r2SCAN-L predicts that CoIr2RuSi2 in No. 156 has a mean density of states in a window of roughly ±0.4 eV centred on E_F of 0.674 states/eV per atom.

r2SCAN-L predicts that CrPd12 in No. 204 (remark: not the ground state) has a mean density of states in a window of roughly ±0.4 eV centred on E_F of 1.511 states/eV per atom, a spin polarization ratio near the Fermi energy of 26.99 % and a largest atomic spin magnetic moment of 2.788 μB.

rev-vdW-DF2 predicts that AlC3Nb4 in No. 194 has a mean density of states in a window of roughly ±0.4 eV centred on E_F of 0.316 states/eV per atom.

vdW-DF2 predicts that Ni7Ta in No. 12 (NM calculation) has a mean density of states in a window of roughly ±0.4 eV centred on E_F of 1.392 states/eV per atom.

r²SCAN predicts that Ir8Ni3 in C2/m (+1.5% uniaxial strain along [001]) has a mean density of states in a window of roughly ±0.4 eV centred on E_F of 1.163 states/eV per atom, an energy relative to the unstrained structure of 3.043 meV atom⁻¹ and a uniaxial stress (tension positive) of 4.889 GPa.

GGA-PBEsol predicts that Cu2LuScSi2 in No. 187 has a mean density of states in a window of roughly ±0.4 eV centred on E_F of 0.418 states/eV per atom.

TASK gives Mo2S8TaTi in No. 187 (+1.6% strain along the [1-100] axis, no transverse cell relaxation) a mean density of states in a window of roughly ±0.4 eV centred on E_F of 0.281 states/eV per atom.

r²SCAN predicts that HfZrTi2Pd4Cu4Ga4 in I-42m (at 7.5 GPa) has a mean density of states in a window of roughly ±0.4 eV centred on E_F of 0.388 states/eV per atom.

LDA predicts that Hf4Se8Te2Ti in No. 156 has a mean density of states in a window of roughly ±0.4 eV centred on E_F of 0.296 states/eV per atom.

r²SCAN gives FeNi4V in No. 65 (remark: doubtful) a mean density of states in a window of roughly ±0.4 eV centred on E_F of 0.904 states/eV per atom, a Voigt–Reuss–Hill shear modulus of 91.06 GPa, a Hill-averaged Young's modulus of 237.7 GPa, an ω_max(Γ) of the simulation cell of 296.2 cm-1, a largest atomic spin magnetic moment of 2.719 μB and a polycrystalline Poisson's ratio ν (Hill average) of 0.305.

GGA-PBEsol predicts that Co2Ni2RuSi10 in No. 160 ((0001) biaxial strain, ε = -2.4%) has a mean density of states in a window of roughly ±0.4 eV centred on E_F of 0.263 states/eV per atom, an energy relative to the unstrained structure of 16.58 meV atom⁻¹ and a mean in-plane normal stress in the tension-positive convention of -8.729 GPa.

r2SCAN+D3(BJ) gives Pt4Se8Te2V in No. 156 a mean density of states in a window of roughly ±0.4 eV centred on E_F of 0.318 states/eV per atom, a spin polarization ratio near the Fermi energy of 40.92 % and a largest atomic spin magnetic moment of 1.765 μB.